Computed values

Task: estimate the GGA-PBEsol result for CuGaS2 (space group R-3m).
Answer: conduction-band effective mass 0.30 m₀
As measured, CuGaS2 (I-42d) has an electron mass of 0.13 m_e (phase-shift-difference).

Task: estimate the PBEsol on HSE06 bands with spin–orbit coupling result for SnPbS2 (space group Pm) (remark: doubtful: the result may have an error that comes from the set-up or the analysis).
Answer: isotropically averaged electron mobility μe at 300 K 550.5 cm² V⁻¹ s⁻¹

Q: What does r²SCAN give for YOF (space group P4/nmm)?
A: The static k value is 21.8.

Task: estimate the GGA-PBEsol result for TiMoGeSi3 (space group C2).
Answer: polycrystalline longitudinal elastic wave velocity vl 7.502 km/s, transverse elastic wave velocity in the polycrystal 4.536 km/s and elastic-constant Debye temperature TD 620.7 K

Q: What does GGA-PBEsol give for ordered MnIn0.5Al0.5 (space group P4/mmm) (constrained to the Mn2InGa lattice)?
A: The average nearest-neighbor distance is 2.634 angstrom and the mean bond length between the Al site and its 12 nearest neighbours is 2.654 angstrom.

Q: What does HSE give for Rb5CuSbAs (space group R3m) (on the lattice of Cs5CuSbAs) (remark: without LO-TO splitting)?
A: The highest Γ-point phonon frequency is 234 cm^-1.

Task: estimate the r²SCAN result for V2NbMoC3 (space group R3m).
Answer: mean atomic volume 10.8 Å3/atom

Task: estimate the DD-r2SCANH result for ordered Ba0.5Sr0.25Ca0.25O (space group P2/m) (sheared by +5.4% between the [100] and [010] axes).
Answer: calculated bandgap energy 4.81 eV

Q: What does GGA-PBEsol give for RbSr2TaO5 (space group Immm)?
A: The static k value is 20.5.

Q: What does HSE give for ordered In0.5Al0.5P0.5Sb0.5 (space group Pmc2_1)?
A: The heat of formation is -0.36 eV per atom.

Q: What does r²SCAN give for Si5C (space group P-6m2) (uniaxial strain ∥ [1-100]: -3%)?
A: The frequency of the lowest Γ-point optical mode (negative values denote imaginary frequencies) is 73.55 cm^-1.

Q: What does r²SCAN give for TaNb2 (space group Cmcm)?
A: The mean atomic volume is 18.0 Å3/atom.